First-principles data

the aqueous cleavage of the Si-Si bond of SiHF2-SiH3 (a cluster model of silicon) by OH⁻ with N(CH3)4⁺, 3 further explicit waters, etchant at 1 mol/L, its parts already together, associative path by B3LYP-D4/C-PCM (remark: this method missed its lab check) → Gibbs free energy rise ΔG (25 °C, between the two barrier-defining points of ωB97M-V) 62.7 kJ/mol
scission of the Si-N bond of Si(OH)₃-NHSiH₃ (a Si3N4 model cluster) by HF₂⁻ in aqueous solution, microsolvated by 4 extra waters, 1 mol/L etchant, associative route by B3LYP-D4/C-PCM (remark: this method missed its lab check; ωB97M-V's Si-N barriers are far below those from measured etch rates) → Gibbs free energy rise ΔG (25 °C, between the two barrier-defining points of ωB97M-V) 52.5 kJ/mol